Simulation summary

rhombohedral Y3N2 (11-20) surface (R-3m), thickness t = 3.5 Å by DFT (PBEsol) => surface energy 1.09 J/m^2
monoclinic CsCl2 (C2/m) by PET-OMat-S (machine-learned potential) => formation energy per atom -1.56 eV atom⁻¹
Gd2O3 (Ia-3), Cd substituting for Gd (site 2 of 2), 1 in 16 by r2SCAN meta-GGA => total magnetization of the cell 104 Bohr magnetons, maximum local spin moment 6.908 Bohr magnetons
monoclinic Cd2MnSbO6 (C2/m), cadmium-site zinc (ZnCd), substitution level 1/8 by r²SCAN+rVV10 (remark: not the ground state) => ΔE_sub -0.14 eV
tetragonal Zr3In2Al (P4/mmm), aluminum-site thallium (TlAl), substitution level 1/4 by r2SCAN meta-GGA => lattice parameter along the a axis 3.115 angstrom, c-axis length 13.18 angstrom, mean distance between the dopant and its 12 nearest neighbours 3.064 angstrom, ΔV/V (per-atom volumes) 1.336 %
orthorhombic CdHg2Se2Te (1 1 0) surface (Cmc21), thickness t = 19.8 Å by DFT (PBEsol) => surface energy 0.20 J/m^2
orthorhombic CoRh2Se2S2 (Imma) by HSE06 hybrid DFT => DOS near EF (about ±0.4 eV) 0.472 states/eV per atom
orthorhombic SrMgPtGa2 (1 0 0) surface (Imm2), thickness t = 6.5 Å by r2SCAN meta-GGA => work function Φ 3.46 eV